Computed values

- TiCo2 on 4H-SiC(0001): r2SCAN with HSE06 band edges (remark: this method failed its lab check) electron injection barrier 1.16 eV, hole injection barrier 1.98 eV
- Pm-3m BaMoO3(111) on Immm Li2PdO2(011): r2SCAN+rVV10 with HSE06 band edges (remark: this method failed a lab check: a barrier's change between two metals on one substrate) electron injection barrier 1.12 eV, hole injection barrier 2.13 eV